TaO (tantalum monoxide) (space group R$\bar{3}$m), at 8 GPa
functional: HSE06
electronic DOS in a window of about ±0.2 eV centered on the Fermi energy: 0.351 states/eV per atom
Fermi velocity averaged over the Fermi surface: 9.536 10⁵ m/s

ordered Hf$_{0.5}$Ti$_{0.5}$Al$_3$ (space group P4/mmm)
functional: AM05
electronic DOS in a window of about ±0.2 eV centered on the Fermi energy: 0.550 states/eV per atom